Simulation summary

r2SCAN on HSE06 geometries run on monoclinic HfO₂ [P2₁/c, #14], Pd substitutional on Hf, charge +2, spin 1, about C1 symmetry, nucleus: Hf with 7 O at 2.02 to 2.29 Å, 2.29 Å from the atom with the most spin finished: net unpaired spin inside the atomic Voronoi polyhedron = -0.020 electrons
rev-vdW-DF2 run on hydroxylated (0001) surface of α-Al₂O₃ at a bridging OH coverage of 15.3 nm⁻², band of the skeletal bend at CH bonded to two C (the 3rd highest in wavenumber of 4 such; one mode per cell) at the reacting site after the step O-H* + SiPh(OMe)3 → O-SiPh(OMe)2* + MeOH, in-plane cell area of 1.4 nm² (remark: not checked against measurements; the product may have lower forms) finished: IR band intensity per simulation cell (electric field along the surface normal) = 0.4 km/mol
ωB97M-V/SMD//B3LYP-D4 run on the fifth transition state in the aqueous cleavage of the Si-O bond of SiF3-OAl(OH)3⁻ (a cluster model of a silicate of Al) by HF, 3 further explicit waters, etchant at 1 mol/L, associative path; at this point: Si-O breaks finished: Si-O Wiberg bond order (bond to the leaving group) = 0.06, IAO charge on the central Si atom = 2.04 e, IAO charge q(O) of the leaving atom = -0.96 e
RPBE + transition-state theory with r2SCAN vibrations run on V_Mo at C11b MoSi₂(101) surfaces terminated by Si, most stable termination, unreconstructed (remark: the same calculation in r2SCAN missed its lab check on pure metals' adatoms; its lowest form is Si vacancy plus Si on Mo's site; a lower path may exist; may depend on the cell's size; may not be converged with the cell's size; uses lower magnetic states in which it wasn't relaxed; this ideal face wouldn't be stable in equilibrium; an unusually large prefactor, for which the harmonic approximation is untested) finished: base-10 logarithm of the defect diffusion coefficient (cm²/s) across [010] at 300 °C = -31.4, log10 surface mass diffusivity δD [cm³/s], stoichiometric crystal, across [010], 100 °C = -63.7, log10 surface mass diffusivity δD [cm³/s], stoichiometric crystal, across [010], 300 °C = -43.8, log10 surface mass diffusivity δD [cm³/s], stoichiometric crystal, across [010], 400 °C = -38.2
DFT-r2SCAN run on Ni₃Si [Pm3̄m, #221], Os in solid solution, chemical-potential range limited by precipitation of the pure elements or by vacancies forming spontaneously, without other compounds as competing phases (remark: this method missed its lab check) finished: activation energy for Ni-vacancy-mediated diffusion at equilibrium under Ni-rich conditions, referenced to the most stable site = 2.86 eV, equilibrium activation energy for diffusion by the Ni vacancy mechanism, relative to its most stable site (Si-rich limit) = 2.28 eV
DFT-r2SCAN run on Si [Fd3̄m, #227], interstitial Ge at the perfect screw dislocation, Burgers vector 1/2⟨110⟩, line along ⟨110⟩, core structure: glide set, reconstructed with a double period, one defect per 15.4 Å of line finished: distance between germanium and its closest atom in the bulk, charge +2 = 2.49 angstrom, Löwdin charge of Ge in the bulk, charge state +2 = 0.24 e
rev-vdW-DF2 run on uncovered (0001) face of ruthenium, band of the bend of SiH bonded to three Ru (mixed with the antisymmetric stretch of H bonded to Ru and Si; symmetric stretch of H bonded to Ru and Si; the highest in wavenumber of 3 such; one mode per cell) at the reacting site before the step Cl* + SiH3* → SiH3Cl (earlier: SiH3Cl dissociates at its bond to Cl), in-plane cell area of 1.0 nm² (remark: not checked against measurements) finished: IR band intensity per simulation cell (electric field along the surface normal) = 2.5 km/mol
HSE06-D3(BJ)//r2SCAN+rVV10 run on (0001)-oriented beta-Si₃N₄ with surface concentrations of 6.0 NH₂/nm2 and 6.0 NH/nm2, reaction N-H* + N-Ti(NMe2)3* → (N)2Ti(NMe2)2* + HNMe2 (later ligand exchange; following N-H* + Ti(NMe2)4 → N-Ti(NMe2)3* + HNMe2; the grafted Ti is bonded to one NH of the surface), in-plane supercell area of 1.50 nm² (remark: may be largely strain) finished: calculated band gap of the thin slab after the reaction step (surface states included, any gas-phase product removed) = 3.95 eV, E_HOMO (slab, vs. vacuum, after reaction, any gas product removed) = -5.00 eV, energy of the slab's lowest unoccupied state relative to the vacuum level after reaction and removal of any gas-phase product = -1.05 eV
HISS run on hexagonal GeO₂, S substitutional on O, net magnetization 1 μB (q = +1), 0 μB (q = 0) (remark: the same atoms are lower as another defect; such values missed their lab check) finished: photon energy of vertical emission on electron capture at charge +1, if radiative = 3.60 eV, optical ionization energy (vertical) for electron detrapping from charge 0 = 5.74 eV, vertical photoluminescence energy for hole capture at charge 0 = 1.17 eV, vertical valence-band-to-defect transition energy, initial charge +1 = 3.31 eV
RPBE + transition-state theory with a kT/h prefactor run on silicon dangling bond with two Si neighbors and one O neighbor, near the interface between Si(001) and Al₂O₃, 0.6 Å into the Si from interface 2, the lower (001) face of Si against Al2O3, total charge 0, reaction: Si-H → bare Si + H on a nearby anion (remark: one path at one site in one model; the same calculation in HSE06 missed its lab check) finished: log10(k_f/s⁻¹) with zero-point energy correction at 125 °C = -9.5, log10(k_f/s⁻¹) with zero-point energy correction at 400 °C = -0.1
DD-RSH-CAM run on ordered Mg₀.₇₅Cd₀.₂₅Te [P4̄3m, #215], Ca substitutional on Mg, alloy with an ordered atomic arrangement (remark: a charge may not be stable; a further charge may be stable) finished: max. stable charge state q = 2 e, q_min (lowest stable charge state) = 0.00 e
rev-vdW-DF2 run on unfunctionalized GaN(101̄0), ordered monolayer of the phosphonic acid C11H23O3P (R-PO(OH)2 → RPO3H* + H*, R = undec-10-enyl, H* on a surface anion) (remark: not checked against measurements; a small difference, which magnifies errors; at one density or more, protons moved, so the layer isn't quite the equation's product) finished: incremental reaction energy per added molecule (2.43 → 3.04 nm⁻², negative if exothermic) = -5.9 eV, incremental reaction energy per added molecule (3.04 → 4.06 nm⁻², negative if exothermic) = -2.8 eV